Simulation summary

With LAK on r2SCAN geometries, we obtain for an O atom (bonded to 2 In, 1 Ga and 1 Zn; 2.65 Å from the defect) at interstitial H (charge -1; as H on metal; nearest metals Ga at 1.6 Å, Ga at 2.5 Å, In at 2.7 Å, Ga at 3.2 Å and Ga at 3.8 Å) in amorphous InGaZnO4 of low density (5.24 g/cm³) (remark: such values missed their lab check; a learned potential made the glass; usually not the lowest form at this charge) a ¹⁷O quadrupole coupling constant (C_Q) of 2.39 MHz.
Calculations on a rearranged form of amorphous Si3N4 with F and NH, after replacing 1.7 N per nm² by 3 F each (1.16 nm² supercell) with r2SCAN+rVV10 (remark: a rebuilt layer, which a real surface needn't reach; one patch of a glass that a learned potential made) yield a highest occupied state of the slab's upper half relative to the vacuum level of -6.63 eV and a LUMO level of the upper half of the slab relative to vacuum of -2.19 eV.